Calculated properties

Calculations on a L12 FeNi₃(111) slab (thickness t = 4.0 Å) with r2SCAN yield a spin polarisation near the Fermi level of -60.39 % and a largest spin moment on one atom of 3.175 μB.
Calculations on ordered Sc₀.₅Ga₀.₅YN₂ in Pm, No. 6 with HSEsol yield a calculated band gap of 2.66 eV.
With PBE, we obtain for GePb₂ in I4̄m2, No. 119 a density of states within about 0.4 eV of the Fermi level of 0.286 states/eV per atom.
Calculations on a two-dimensional structure of MoReS₄ in Cm, No. 8 (1 monolayer) with PBE yield a density of states within about 0.2 eV of the Fermi level of 0.502 states/eV per atom.
With LDA, we obtain for a CuInAl(110) slab in F4̄3m, No. 216 (thickness t = 10.8 Å) (remark: doubtful) a density of states within about 0.2 eV of the Fermi level of 0.339 states/eV per atom.
Calculations on a SrCu₂O₃(100) slab in Cmmm, No. 65 (thickness t = 5.9 Å) with r2SCAN yield a work function of 3.97 eV.
With PBE, we obtain for ordered Ta₀.₅Nb₀.₅ in Pm3̄m, No. 221 (remark: doubtful: it includes the strain energy of another functional's geometry) an energy of mixing from Nb and Ta in the Im-3m structure of -0.023 meV/atom.
With PBE, we obtain for a two-dimensional structure of VCrCl₆ in R3, No. 146 (2 monolayers) a net magnetic moment of 0.62 μB/atom.
Calculations on the neutral Ta vacancy in TaAsO₅ in P4/nmm, No. 129 (28-atom host supercell) with PBE yield a mean outward shift of the defect site's first shell of neighbours of -0.015 Å and a largest shift of a host atom of 0.094 Å.
With LDA, we obtain for Zn incorporated on the Ni sublattice in PtNiCu₆ in P4/mmm, No. 123 (site fraction 1/4) a density of states within about 0.4 eV of the Fermi level of 0.404 states/eV per atom.
With PBEsol, we obtain for neutral antisite Se on the Pb sublattice (next to 4 S and 2 Se) in ordered PbS₀.₅Se₀.₅ in P4/mmm, No. 123 (32-atom host supercell) (remark: doubtful: the moment doesn't fit the electron count, so bands are partly filled on this k-mesh) a net spin moment of the cell of 0.808 μB and a largest spin moment on one atom of 0.260 μB.
Calculations on the neutral Se vacancy (3-fold site) in a sheet of Sb₂Se₂Te (+1.5% in-plane biaxial strain, 35-atom supercell) with HSE03 (remark: doubtful) yield an electron affinity of 4.26 eV.
Calculations on a (101) slab of RbInTe₂ (thickness ~8 Å, Cs replacing the outermost Rb atoms) with HSEsol yield an electron affinity of 2.93 eV.
With r2SCAN, we obtain for a two-dimensional structure of CdGeCl₆ a mean electron effective mass of 4.53 m_e.
Calculations on neutral antisite Mn on the Ni sublattice in MnNiF₄ in Cmmm, No. 65 (24-atom supercell, referenced to the pure elements) with revPBE (remark: doubtful: it includes the strain energy of another functional's geometry) yield a formation energy of -1.90 eV.
Calculations on the (100) surface of InGaP2 in Pmn21 (8.0 Å film) with PBEsol+D3(BJ) (remark: doubtful: it includes the strain energy of another functional's geometry) yield a surface energy of 1.01 J/m2.
With PBE, we obtain for zincblende titanium(IV) carbide (remark: doubtful: it includes the strain energy of another functional's geometry) a formation energy of -0.21 eV/atom. When TiC (Fm-3m) is measured, the formation enthalpy is -184.1 kJ/mol (298.15 K, oxygen bomb calorimetry).
Calculations on a LiTiO₂(110) slab in P4/mmm, No. 123 (thickness t = 6.3 Å) with PBEsol yield a surface energy of 1.05 J/m2.
Calculations on the neutral Si vacancy (next to 1 C) in Si₃CGe₂ in P3m1, No. 156 (24-atom supercell, referenced to the pure elements) with r2SCAN (remark: doubtful: it includes the strain energy of another functional's geometry) yield a formation energy of 1.91 eV.
Calculations on an AuCuSn₂(100) slab in Pnnm, No. 58 (thickness t = 10.5 Å) with PBEsol yield a mean distance to the nearest neighbour of 2.633 Å, a distance between the film's outermost nuclei of 10.17 Å and a shortest distance between two atoms of 2.570 Å.
With PET-OMat-S+D3(BJ) (machine-learned potential), we obtain for Cd incorporated on the Cu sublattice in copper silver sulfide in Cmcm, No. 63 (site fraction 1/8) (remark: doubtful: it relaxed to a cell whose proportions differ from the given one's by over 8%) a substitution energy of 0.42 eV.
With PBEsol, we obtain for Sc₆CdIn in P6̄m2, No. 187 a lattice constant a of 6.327 Å and a lattice constant c of 5.125 Å.
With r2SCAN, we obtain for an InAl₂AsSb₂(112̄0) slab in P3m1, No. 156 (thickness t = 6.6 Å) an electron affinity of 4.72 eV.
With PBEsol, we obtain for the neutral Se vacancy in B3 beryllium selenide (Be-rich limit, 32-atom supercell) (remark: doubtful) a formation energy of 3.18 eV.
With LDA, we obtain for a two-dimensional structure of ordered MoS₀.₂₅Se₀.₂₅Te₁.₅ in Pm, No. 6 (2 monolayers) (remark: doubtful) a work function of 4.91 eV.
Calculations on S substituting for Se in trigonal Se in P3121 (1 in 27) with r2SCAN+D3(BJ) yield a lattice constant c of 4.994 Å, a mean distance from the doped site to its 2 nearest neighbours of 2.235 Å and a change in volume per atom of -0.169 %.
With PBE, we obtain for zincblende Si₀.₅Ge₀.₅ in F4̄3m, No. 216 (remark: doubtful: it includes the strain energy of another functional's geometry) a formation energy of 0.04 eV/atom.
Calculations on α-tin(II) oxide in P4/nmm, No. 129 (-0.75% biaxial strain in the (001) plane) with r2SCAN yield a density of states within about 0.4 eV of the Fermi level of 0.034 states/eV per atom.
With LDA, we obtain for ordered Zn₀.₅Cd₀.₅S₀.₅Se₀.₂₅Te₀.₂₅ in Pm, No. 6 (remark: doubtful: it includes the strain energy of another functional's geometry) an energy of mixing from Cd4S2SeTe and Zn4S2SeTe in the Pm structure of 13.45 meV/atom.
With PBEsol, we obtain for a neutral Ga vacancy (next to 1 As and 3 P) in In3Ga2P2As3 in R3m (30-atom cell, from the pure elements) (remark: doubtful) a formation energy of 2.86 eV.
With PBE, we obtain for Ge incorporated on the As sublattice in CaCo₂As₂ in I4/mmm, No. 139 (with 10% germanium) a density of states within about 0.4 eV of the Fermi level of 0.663 states/eV per atom, a net spin moment of the cell of 6.505 μB and a largest spin moment on one atom of 0.688 μB.
Calculations on a two-dimensional structure of vanadium(IV) sulfide in P3̄m1, No. 164 (4 monolayers) with r2SCAN+D3(BJ) yield a density of states within about 0.2 eV of the Fermi level of 0.730 states/eV per atom.